Calculated properties

Q: What does transition-state theory on rev-vdW-DF2//r2SCAN+rVV10 give for the reaction Si-H* + BCl3 → Si-Cl* + BHCl2 (ligand's swap with surface hydrogen) on H-terminated Si(100)-(2×1) with one H per dimer atom (computational cell spanning 1.18 nm^2) (remark: not checked against measurements)?
A: The log10 of the rate constant (s⁻¹) for reaction from the adsorbed state at 300 °C is 6.8 and the log10 of the rate constant (s⁻¹) for reaction from the adsorbed state at 400 °C is 7.5.

Task: estimate the transition-state theory on RPBE//r2SCAN+rVV10 result for the reaction O-H* + InCl3 → O-InCl2* + HCl (first ligand exchange) on hydroxylated bixbyite In<sub>2</sub>O<sub>3</sub>(111) with 3.4 bridging OH/nm² (1.78 nm² simulation cell) (remark: r2SCAN+rVV10 missed its lab check on barriers; a barrierless path may exist; a higher saddle may lie on the way; the products lie above the transition state; the saddle may be that of another motion).
Answer: log10 of the rate constant in s⁻¹ from the adsorbed state at 100 °C -4.4, log10 of the rate constant in s⁻¹ from the adsorbed state at 200 °C -0.6, log10 of the rate constant in s⁻¹ from the adsorbed state at 300 °C 1.8 and log10 of the rate constant in s⁻¹ from the adsorbed state at 400 °C 3.6

Q: What does transition-state theory on r2SCAN+rVV10 give for the reaction O-H* + TiF4 → O-TiF3* + HF (first ligand exchange) on hydroxylated monoclinic HfO<sub>2</sub>(-111), with 2.3 terminal OH and 2.3 bridging OH per nm² (computational cell spanning 1.31 nm^2) (remark: this method missed its lab check on barriers; the products lie above the transition state)?
A: The log10 of the rate constant (s⁻¹) for reaction from the adsorbed state at 100 °C is 0.8, the log10 of the rate constant (s⁻¹) for reaction from the adsorbed state at 200 °C is 3.4, the log10 of the rate constant (s⁻¹) for reaction from the adsorbed state at 300 °C is 5.0 and the log10 of the rate constant (s⁻¹) for reaction from the adsorbed state at 400 °C is 6.2.

Task: estimate the transition-state theory on r2SCAN+rVV10 result for the etch step (*O)Si(CH3)3 + HF(g) + NH3(g) → *OH + NH3(g) + SiF(CH3)3(g) (HF breaking the last Si-O back bond, with NH3 as the proton's relay) on silylated alpha-cristobalite SiO<sub>2</sub> (101) surface, 2.4 O-SiMe3 and 2.4 OH per square nanometer (in-plane supercell area: 1.63 nm2) (remark: this method missed its lab check on barriers).
Answer: log10 of the rate constant (s⁻¹) from the adsorbed state at 25 °C -8.0, log10 of the rate constant (s⁻¹) from the adsorbed state at 250 °C 0.7 and log10 of the rate constant (s⁻¹) from the adsorbed state at 600 °C 5.4

Task: estimate the transition-state theory on r2SCAN+rVV10 result for the reaction F* + H* → HF(g) (recombinative desorption) at facing atoms of two dimer rows (Ge-F and Ge-H) on otherwise H-covered Ge(001) with a (2×1) reconstruction (2.56 nm² simulation cell) (remark: this method missed its lab check on barriers; a state with two lone dangling bonds may have a lower, spin-polarized form).
Answer: log10 of the rate coefficient for crossing the barrier, in s⁻¹, at 300 °C -5.2, log10 of the rate coefficient for crossing the barrier, in s⁻¹, at 400 °C -2.5 and log10 of the rate coefficient for crossing the barrier, in s⁻¹, at 500 °C -0.4

Q: What does transition-state theory on HSE06-D3(BJ)//r2SCAN+rVV10 with a CCSD(T) cluster correction give for the etch step (*N)2(*NH)SiCl + HF(g) + HF(g) → (*N)2SiClF + *NH2 + HF(g) (HF breaking the Si-N back bond (to *NH), with a second HF as the proton's relay) on β-Si<sub>3</sub>N<sub>4</sub>(0001) (Cl: 6.0 nm⁻², NH: 6.0 nm⁻²) (lateral cell size: 1.50 nm²) (remark: r2SCAN+rVV10 missed its lab check on barriers; a higher saddle may lie on the way; the path runs on past a lower adduct; the products lie above the transition state; this method's largest rise lies between other states)?
A: The log10 of the rate constant in s⁻¹ for reaction from the adsorbed state at 25 °C is -18.8, the log10 of the rate constant in s⁻¹ for reaction from the adsorbed state at 250 °C is -5.7 and the log10 of the rate constant in s⁻¹ for reaction from the adsorbed state at 600 °C is 1.2.

Task: estimate the transition-state theory on HSE06-D3(BJ)//r2SCAN+rVV10 result for the etch step (*Ge)2(*GeH)Si(OH) + H2O(g) + H2O(g) → (*Ge)(*GeH)Si(OH)2 + *GeH + H2O(g) (H2O breaking the Si-Ge back bond, with a second H2O as the proton's relay) on (100)-oriented Si<sub>0.5</sub>Ge<sub>0.5</sub> with every surface dimer passivated as Si–OH and Ge–H, on alternate sides of the dimer row (fourfold-coordinated Si, initially 1.66 Å from O and 2.39/2.39/2.46 Å from its Ge neighbors, 2.39 Å bond dissociates, 1.22 nm² simulation cell) (remark: r2SCAN+rVV10 missed its lab check on barriers; one random arrangement of the alloy).
Answer: log10 of the rate constant in s⁻¹ for reaction from the adsorbed state at 25 °C -15.9, log10 of the rate constant in s⁻¹ for reaction from the adsorbed state at 250 °C -4.3 and log10 of the rate constant in s⁻¹ for reaction from the adsorbed state at 600 °C 1.9

Task: estimate the transition-state theory on HSE06-D3(BJ)//r2SCAN+rVV10 result for the reaction O-H* + Fe(iPr-amd)2 → O-Fe(iPr-amd)* + HiPr-amd (first ligand exchange; iPr-amd = N,N'-diisopropylacetamidinato) on α-Al<sub>2</sub>O<sub>3</sub>(0001), hydroxylated, 15.3 bridging OH groups/nm² (1.37 nm² simulation cell) (remark: r2SCAN+rVV10 missed its lab check on barriers; crowded by its periodic images; the products lie above the transition state).
Answer: log10 of the rate constant in s⁻¹ from the adsorbed state at 100 °C 9.6, log10 of the rate constant in s⁻¹ from the adsorbed state at 200 °C 10.3, log10 of the rate constant in s⁻¹ from the adsorbed state at 300 °C 10.7 and log10 of the rate constant in s⁻¹ from the adsorbed state at 400 °C 11.1